First-principles data

KLiAu (P4/nmm) by DFT (PBEsol) => density 5.10 g/cm3, decomposition energy ΔEd (compound minus competing phases) 114 meV per atom, Fermi-level density of states 0.47 per eV per atom
Pd5Hg2In4 (I4/mmm) by DFT (r2SCAN) => density 11.67 g/cm3, decomposition energy ΔEd (compound minus competing phases) 37 meV per atom, E_coh per atom 3.26 eV atom⁻¹, Fermi-level density of states 0.34 per eV per atom
LuCoP (Pnma) by DFT (r2SCAN) => density 9.85 g/cm3, decomposition energy ΔEd (compound minus competing phases) 139 meV per atom, E_coh per atom 5.20 eV atom⁻¹, Fermi-level density of states 0.18 per eV per atom
Ni₃In₂Sb (P6/mmm) by DFT (r2SCAN) => density 8.52 g/cm3, E_coh per atom 3.72 eV atom⁻¹, Fermi-level density of states 0.453 per eV per atom